Calculated properties

Na2PtS2 (Immm), (010) surface, 13.2 Å film by HSE (remark: doubtful: it includes the strain energy of another functional's geometry) → surface energy σ 0.4 J m-2
zinc-blende AlSb, Bi substituting for Al, 1 in 27 by GGA-PBEsol (remark: doubtful) → substitution energy E_sub 1.4 eV
CaB2H8 (P42/m), Ge substituting for B, 1 in 8 by GGA-PBEsol → net spin magnetization integrated over the cell 1 μ_B, largest local magnetic moment (spin contribution) 0.070 μ_B
Zr4GaSi (I422) by r²SCAN → V/N 20 A^3/atom
Pb6Se5Te (C2/m) by PET-OMat-S (machine-learned potential) → K_0 43 GPa
Ag2GeS2Te (Imm2) by HSE → V/N 26 A^3/atom
ZrIrSb (P-42m) by LAK (remark: doubtful: it includes the strain energy of another functional's geometry) → formation energy -0.8 eV per atom
Ta2WMo (P4/mmm), (110) surface, 4.5 Å film by BEEF-vdW (remark: doubtful: it includes the strain energy of another functional's geometry) → surface energy σ 2.9 J m-2